## CdZnTi2O6 (space group R3), +1% biaxial strain in the (0001) plane
GGA-PBEsol results
lattice strain perpendicular to the (0001) planes: -0.938 %

## TaNbC2 (space group R-3m), +2.4% biaxial strain in the (0001) plane
GGA-PBEsol results
lattice strain perpendicular to the (0001) planes: -1.755 %

## rhombohedral AlBN2 (space group #160), (0001) in-plane biaxial strain of +1%
GGA-PBE results
lattice strain perpendicular to the (0001) planes: -0.285 %

## trigonal GaAl2P3 (space group #156), (0001) in-plane biaxial strain of -0.8%
LDA results
lattice strain perpendicular to the (0001) planes: 0.434 %

## ScGaAl2O6 (space group R3), +1.5% biaxial strain in the (0001) plane
GGA-PBE results
lattice strain perpendicular to the (0001) planes: -0.967 %

## IrCo3 (space group P-6m2), +1% biaxial strain in the (0001) plane
GGA-PBEsol results
lattice strain perpendicular to the (0001) planes: -0.665 %

## rhombohedral Sb (space group #166), (0001) in-plane biaxial strain of +1%
GGA-PBEsol results
lattice strain perpendicular to the (0001) planes: -1.009 %

## beta-Si3N4 (space group P63/m), +0.75% biaxial strain in the (0001) plane
GGA-PBE results
lattice strain perpendicular to the (0001) planes: -0.286 %

## BaMo6S8 (space group R-3), -0.5% biaxial strain in the (0001) plane
r²SCAN results
lattice strain perpendicular to the (0001) planes: 0.193 %

## Ni7Si4 (space group P-6m2), -1.5% biaxial strain in the (0001) plane
GGA-PBEsol results
lattice strain perpendicular to the (0001) planes: 1.041 %

## ReSSe (space group P-3m1), +3% biaxial strain in the (0001) plane
r2SCAN+D3(BJ) results
lattice strain perpendicular to the (0001) planes: -2.725 %

## trigonal Si6CGe5 (space group #156), (0001) in-plane biaxial strain of +1.6%
GGA-PBE results
lattice strain perpendicular to the (0001) planes: -0.581 %

## In5Cl9 (space group R-3c), +1.2% biaxial strain in the (0001) plane
GGA-PBEsol results
lattice strain perpendicular to the (0001) planes: -0.500 %

## trigonal TaW2MoN4 (space group #164), (0001) in-plane biaxial strain of -2.4%
r²SCAN results
lattice strain perpendicular to the (0001) planes: 1.371 %

## Mn2SeTe (space group P-6m2), +2.4% biaxial strain in the (0001) plane
GGA-PBE results
lattice strain perpendicular to the (0001) planes: -1.888 %

## CrMoCN (space group P3m1), +1% biaxial strain in the (0001) plane
GGA-PBEsol results
lattice strain perpendicular to the (0001) planes: -1.059 %